Simulation summary

compound  symmetry  case  method  remark  result
tetragonal BiOCl  -  -  PBE+D3(BJ)  -  hole mass (harmonic mean over directions) 1.161 m_e
cadmium indium aluminum oxide CdInAlO4  Imma  (001)-plane biaxial strain: +1.5%  DFT (LDA)  -  hole mass (harmonic mean over directions) 1.307 m_e
ordered Sn0.5Si0.5O2  C2  (100)-plane biaxial strain: +3%  DFT-PBE  doubtful  hole mass (harmonic mean over directions) 1.706 m_e
MgCd2Zn3O6  Cm  +3.6% biaxial strain in the (100) plane  DFT-PBEsol  -  hole mass (harmonic mean over directions) 0.344 m_e; energy relative to the unstrained cell 13.69 meV/atom; mean in-plane stress, positive in tension 4.767 GPa